Simulation summary

[PBEsol] HgMg2SeTe2 [Imm2], (100) surface plane, film thickness 6.7 Å: computed band gap = 1.58 eV
[PBE+D3(BJ)] ordered AuBr0.5I0.5 [Amm2], selenium-on-bromine substitution, substituted fraction x = 1/8: density of states within about 0.4 eV of the Fermi level = 0.235 states/eV per atom
[LDA] YScO3 [R3c], (11-20) surface plane, film thickness 11.1 Å (remark: doubtful: it includes the strain energy of another functional's geometry): surface energy = 1.57 J/m2
[GFN1-xTB (tight binding)] NbWMo2S8 [P1], As substituting for S (site 5 of 8), 1 in 24: density of states within about 0.4 eV of the Fermi level = 0.462 states/eV per atom
[r2SCAN] Sc2YGaN4 [Pmmm], Si substituting for N (next to 2 Ga, 2 Sc and 2 Y), 1 in 16: computed gap between filled and empty levels = 0.000 eV
[PBEsol] Li2Fe2PAs [Cmm2], neutral iron on the phosphorus site, +1% biaxial strain in the (110) plane, 24-atom supercell: density of states within about 0.4 eV of the Fermi level = 0.602 states/eV per atom, spin polarisation near the Fermi level = -25.80 %, net spin moment of the cell = 8.542 μB, largest spin moment on one atom = 2.600 μB
[LAK] CdAlGaSe4 [I-4]: volume = 27.2 Å³/atom
[MACE-MPA-0+D3(BJ) (machine-learned potential)] Sn3Se2S4 [P-1]: volume = 23.2 Å³/atom
[PBE] CdBr2, isolated sheet: lattice constant a = 4.058 Å, height between the outermost atoms = 3.135 Å
[PBEsol] rock-salt ScS [Fm-3m], (001) surface, 12.9 Å film: work function = 2.91 eV
[PET-MAD-S 1.6 (machine-learned potential)] Pb3S2Se [Immm], (010) surface plane, film thickness 6.0 Å: surface energy = 0.14 J/m2
[r2SCAN] GaAlO3 [R-3], cobalt-on-gallium substitution, substituted fraction x = 1/8: net spin moment of the cell = 4 μB, largest spin moment on one atom = 2.929 μB
[PBEsol] ordered GaAs0.5Sb0.5 [Pmm2], neutral native arsenic interstitial, supercell of 24 atoms: largest shift of a host atom = 1.106 Å
[PBE] AuSe [C2/m], (010) surface plane, film thickness 5.6 Å (remark: doubtful: it includes the strain energy of another functional's geometry): surface energy = 0.63 J/m2
[RPBE] HfMoC [P3m1], (11-20) surface plane, film thickness 6.3 Å: density of states within about 0.2 eV of the Fermi level = 0.708 states/eV per atom
[PBE] TaWMo, (010) thin film, around 14 Å in thickness, indices relative to the ordered structure's axes, outermost Mo exchanged for Ti: mean distance to the nearest neighbour = 2.736 Å, height between the outermost atoms = 11.30 Å, distance from a replaced site to the nearest atom of the rest of the film = 2.800 Å
[PBE+D3(BJ)] Zr3STe5 [P3m1], selenium-on-tellurium substitution (site 4 of 5), substituted fraction x = 1/20: density of states within about 0.4 eV of the Fermi level = 0.315 states/eV per atom
[r2SCAN] Ge, (111) surface plane, H-capped slab of thickness 16.6 Å: computed band gap = 0.42 eV
[PBEsol] ordered PbS0.5Se0.5 [P3m1], (11-20) surface plane, film thickness 7.6 Å: surface energy = 0.15 J/m2
[PBE] Ni3Ga [Pm-3m], (111) surface, 6.2 Å film: net moment = 0.22 μB/atom
[PBEsol] moganite (SiO2) [C2/c]: computed band gap = 5.68 eV; vs expt.: SiO2 (amorphous, fused silica): band gap = 9.0 eV (298 K)
[PBE] ordered Mg0.5Zn0.5F2 [Cmmm]: lattice constant a = 6.702 Å, lattice constant b = 6.725 Å, lattice constant c = 3.134 Å, density = 3.895 g/cm³, mean distance to the nearest neighbour = 2.025 Å, shortest distance between two atoms = 2.011 Å
[r2SCAN] zincblende CdO (remark: doubtful: it includes the strain energy of another functional's geometry): energy of formation = -1.17 eV/atom; vs expt.: CdO (monteponite, Fm-3m): formation enthalpy = -1.338 eV/atom
[PBE] ordered Ge0.25Si0.75O2 [Cmmm], neutral germanium on the silicon site (site 2 of 2), 24-atom supercell, referenced to the pure elements: defect formation energy = 3.03 eV
[PBEsol] MoSi2C3 [P3m1], neutral vacant molybdenum site (site 1 of 2), 48-atom supercell, referenced to the pure elements: defect formation energy = 3.20 eV
[LDA] ZnGeSn2O6 [R3]: mean electron mass = 1.46 m_e
[PBEsol] CdI2-type HfS2, neutral lithium at an interstitial site, (0001) biaxial strain ε = -1%, 27-atom cell, Hf-rich limit (remark: doubtful: it includes the strain energy of another functional's geometry): defect formation energy = -1.78 eV
[PBE+D3(BJ)] BiSbTe3, sheet: computed band gap = 0.81 eV
[LDA] Bi3SbSe3Te3 [Pm], isolated sheet, 2-layer slab: electron affinity = 4.95 eV
[RPBE] AgCoAl [I4mm]: density of states within about 0.2 eV of the Fermi level = 0.473 states/eV per atom, mean Fermi velocity = 4.350 10⁵ m/s
[PBE+D3(BJ)] TiSnSe4 [P2/m], gallium-on-tin substitution, substituted fraction x = 1/4: density of states within about 0.4 eV of the Fermi level = 0.370 states/eV per atom
[PBE] MnNi2Ge2 [Cmcm], (001) surface plane, film thickness 5.0 Å: mean distance to the nearest neighbour = 2.409 Å, distance between the film's outermost nuclei = 2.980 Å, shortest distance between two atoms = 2.357 Å